{"compound": "hydroxylated α-cristobalite SiO₂(101) (single silanols, 4.9 OH/nm²)", "system": "O atom (in Cl3HOW; bonded to H and W) of the adsorbed product of the step O-WCl4* + H2O → O-WCl3(OH)* + HCl (earlier: WCl5 binds at O-H and loses Cl as HCl), θ = 0.61 nm⁻²", "method": "PBEsol ΔSCF on r²SCAN+rVV10 geometries", "remark": "not checked against measurements; the product may have lower forms; less sure, as electrons probably drifted into a level that the hole pulls down", "O 1s chemical shift referenced to the oxygen atom bonded to 2 H in the free H₂O molecule [eV]": -1.88}
{"compound": "silicon (100) surface in the 2×1 reconstruction with one hydrogen atom bonded to each dimer atom", "system": "Si atom (in Cl2HSi; bonded to H and 2 Cl, and to Si of the surface) of the adsorbed product of the step Si-H* + SiHCl3 → Si-SiHCl2* + HCl, θ = 0.85 nm⁻²", "method": "HSE06 ΔSCF on r²SCAN+rVV10 geometries", "remark": "not checked against measurements; the product may have lower forms", "Si 2p3/2 XPS chemical shift with respect to Si bound to H and 3 Cl in gas-phase SiHCl₃ [eV]": -3.14}
{"compound": "amorphous In-Ga-Zn oxide (In:Ga:Zn = 5:1:6)", "system": "O atom (bonded to 3 In and 1 Zn; 3.02 Å from the defect) at an O vacancy holding two H (charge +2; as one H on metal and a hydroxyl; the missing O was bonded to 2 In and 1 Ga; nearest metals Ga at 1.7 Å, In at 2.1 Å, Zn at 3.2 Å, In at 3.3 Å and Zn at 3.4 Å)", "method": "r2SCAN meta-GGA", "remark": "such values missed their lab check; a learned potential made the glass; the sign means little, as η is near 1", "¹⁷O C_Q [MHz]": 2.63, "electric-field-gradient (EFG) asymmetry η": 0.99}
{"compound": "Si₀.₅Ge₀.₅(100)-p(2×2) (clean, buckled dimers)", "system": "one impact of a neutral 25 eV Ar atom, incident along the normal, aimed at a point 0.1 Å from the middle of the widest gap between the top atoms, on a line that passes 0.51 Å from Ge 2.9 Å below the top and 1.52 Å from Ge 4.3 Å below the top, slab at 0 K, depths below the host's highest atom, negative above it", "method": "r²SCAN molecular dynamics", "remark": "one trajectory, not a mean", "projectile depth at 39.6 fs [Å]": 1.58, "projectile depth at 43.7 fs [Å]": 1.69, "projectile depth at 66.9 fs [Å]": 1.64, "projectile depth at 107.3 fs [Å]": 0.32, "projectile depth at 142.5 fs [Å]": -1.54, "projectile depth at 165.4 fs [Å]": -2.78}
{"compound": "amorphous InGaZnO₄ with a surface OH density of 6.9 nm⁻²", "system": "reaction O-GaCl2* + H2O → O-GaCl(OH)* + HCl (co-reactant's ligand exchange; following O-H* + GaCl3 → O-GaCl2* + HCl; the grafted Ga is bonded to one O and one OH of the surface), calculated in a cell of 1.16 square nanometers", "method": "r²SCAN+rVV10", "remark": "one patch of a glass that a learned potential made; so low a frequency is only rough", "lower bound on the magnitude of the unstable-mode frequency at the transition state [cm-1]": 150}
{"compound": "oxygen at the [1-10] tilt Σ11 (113) symmetric coincidence-site-lattice grain boundary in FCC Cu", "system": "energetically preferred site, 0.85 nm² of boundary area per solute atom", "method": "r2SCAN meta-GGA", "minimum O-Cu distance from the solute [Å]": 2.04, "QTAIM charge of the O solute [e]": -1.14, "Voronoi volume of the O solute [Å^3]": 8.1}
{"compound": "clean TiN(100) surface", "system": "(2,4-dimethylpentadienyl)(ethylcyclopentadienyl)ruthenium adsorbed on a full inhibitor layer of ethanol (bound by EtOH → C2H5O* + ½ H2; 6.7 per nm²), cell footprint 1.78 nm²", "method": "rev-vdW-DF2//r²SCAN+rVV10", "remark": "not checked against measurements", "adsorption energy of the intact molecule, negative when bound [eV]": -0.48}
{"compound": "Ni replacing Si at the (110) twin boundary in NiSi with the MnP structure", "system": "interface area per antisite atom A = 0.68 nm²", "method": "DFT (PBEsol)", "remark": "not checked against measurements; the fracture surfaces are metastable", "change in interfacial cohesion per antisite atom from the Rice-Wang thermodynamic model (negative = embrittling), antisite atom staying in the site where the cleavage finds it [eV]": 0.33}
{"compound": "monoclinic hafnium(IV) oxide", "system": "Re replacing Hf (Re_Hf), total magnetic moment 1 μB for q = +2 and 2 μB for q = +1", "method": "DD-r²SCAN", "remark": "the host also self-traps holes; from an extrapolated curve; such barriers missed their lab check, and real ones can be far lower", "classical barrier for hole capture at charge state +1 (configuration-coordinate diagram) [eV]": 0.38}
{"compound": "Ru (0001), bare", "system": "reaction Hf(MeCp)2Me(OMe) → C14H19HfO* + H* (by C-H scission; Hf(MeCp)2Me(OMe) = methoxo(methyl)bis(methylcyclopentadienyl)hafnium) at a full inhibitor layer of acetylacetone (enol) (bound by Hacac → C5H7O2* + ½ H2; 2.5 per nm²), less one molecule per cell,, cell footprint 1.57 nm²", "method": "rev-vdW-DF2//r²SCAN+rVV10", "remark": "not checked against measurements", "ΔETS (vs. separated reactants) [eV]": 0.15, "ΔE‡ (from the adsorbed state) [eV]": 1.12, "shift of the transition-state energy by the inhibitor, inhibited less uninhibited surface, each at its best site [eV]": 1.87, "ΔE, separated reactants → adsorbed products [eV]": -0.43}
{"compound": "CH₃OH(ads) → CH₃(ads) + OH(ads) on F-covered Mo(110), initial F coverage 7.1 atoms nm⁻²", "system": "1.12 nm² of surface per periodic cell", "method": "harmonic transition-state theory on RPBE//rev-vdW-DF2", "remark": "the barrier may be too high, as the path starts above the reactants' lowest state; the layer rearranges into a higher form than its reference, and a lower one may exist", "200 °C forward rate constant, log10(k/s⁻¹)": 1.3, "300 °C forward rate constant, log10(k/s⁻¹)": 3.6, "400 °C forward rate constant, log10(k/s⁻¹)": 5.3, "base-10 logarithm of the reaction probability per incident gas molecule at 300 °C, if not blocked by the layer": -13.4}
{"compound": "reaction Ir(cod)(Cp)* → Ir(cyclo[CCH2CH2CHCHCH2CH2CH])(Cp)* + H* on Ir(211)", "system": "cod: 1,5-cyclooctadiene", "method": "rev-vdW-DF2", "C-H bond length in the transition state (breaking bond) [Å]": 1.26, "imaginary frequency of the transition state (magnitude, rigid slab) [cm-1]": 34, "net Bader charge of the adsorbate at the transition state [e]": 0.52, "ZPE(TS) − ZPE(reactant state) [eV]": -0.11}